DFT results

O vacancy with 2 neighboring O replaced by 2 N, near the a-Al₂O₃/a-InGaZnO₄ interface, 1.2 Å deep in a-Al₂O₃, measured from interface 1 / r²SCAN (remark: one site in one model; the glass itself may hold the carrier; the defect moves or rebonds away from this site; includes a wider rearrangement of the stack; the same calculation in HSE06 missed its lab check) / thermodynamic charge-state transition energy (+3/0) measured from the valence band top of amorphous InGaZnO₄ 0.70 eV
C on O's site near the interface of amorphous SiO2 on amorphous InGaZnO4 (model 2), 1.7 Å into the amorphous SiO2 from interface 1 / TASK (remark: one site in one model; the same calculation in HSE06 missed its lab check) / thermodynamic charge-state transition energy (+2/+1) measured from the valence band top of amorphous InGaZnO₄ 1.00 eV / thermodynamic charge-state transition energy (+1/0) measured from the valence band top of amorphous InGaZnO₄ 2.19 eV
V_O + S near the interface of a-HfO₂ on a-InGaZnO₄, 0.8 Å deep in a-InGaZnO₄, measured from interface 1 / r²SCAN (remark: one site in one model; one charge is only metastable; the glass itself may hold the carrier; the passivant doesn't stay bonded at the defect; includes a wider rearrangement of the stack; the same calculation in HSE06 missed its lab check) / thermodynamic charge-state transition energy (+4/+3) measured from the valence band top of amorphous InGaZnO₄ 2.06 eV